According to r2SCAN+rVV10 on r2SCAN geometries, amorphous GeS2 with one added Na atom (total charge +1, sample mean over the set of cells) (remark: not checked against measurements; a learned potential made the glass; the guest binds to a flaw of the glass in some cells) has a barrier to migrate 10 Å from its lowest site of 0.39 eV.
According to r2SCAN+rVV10 on r2SCAN geometries, amorphous ZrO2 with one added Ga atom (total charge +3, sample mean over the set of cells) (remark: not checked against measurements; a learned potential made the glass) has a barrier to migrate 10 Å from its lowest site of 3.64 eV.
At the HSE06 on r2SCAN geometries level, amorphous HfO2 with one added Hf atom (total charge +4, sample mean over the set of cells) (remark: not checked against measurements; a learned potential made the glass; a lower path may be missing; the glass settles at the lowest site, which raises the barrier) shows a barrier to migrate 10 Å from its lowest site of 5.16 eV.
According to HSE06 on r2SCAN geometries, an interstitial Mn in organosilicate glass (SiCOH) with CH2 making up a quarter of the inter-silicon bridges (total charge 0, sample mean over the set of cells) (remark: not checked against measurements; the glass is a bond-switching model; a lower path may be missing) has a barrier to migrate 10 Å from its lowest site of 2.48 eV.